Compound	Symmetry	Theory	Remark	Result
CsRb2NbSe3Te	Cm	vdW-DF3-opt2	-	cell volume per atom 38.0 Å³/atom
BeCd3Te4	P-43m	PBEsol	doubtful	static εr 11.3
LiScAlBiO₆	R3	RPA@r2SCAN	-	E_form -2.40 eV atom⁻¹
antiperovskite Li₃SeF	-	PBEsol	without LO-TO splitting	highest phonon wavenumber at q = 0 (without LO–TO splitting) 429 cm-1